Calculated properties

Crystal, Space group, Theory, ρ_ph(300 K) with SOC [μΩ-cm], Conduction-electron mean free path at 300 K with spin-orbit effects included [nm]
Y3Sb2Te, "I4/mmm, No. 139", "phonons alone in PBEsol, at 300 K, with spin-orbit coupling", 21.05, 12.0
Nb5Ir, "Cmmm, No. 65", "phonons alone in PBEsol, at 300 K, with spin-orbit coupling", 10.61, 10.7
Ba2PdSn6, P-3m1, "phonons alone in PBEsol, at 300 K, with spin-orbit coupling", 37.25, 6.4
zirconium thallium carbide MAX phase, -, "phonons alone in PBEsol, at 300 K, with spin-orbit coupling", 16.99, 13.8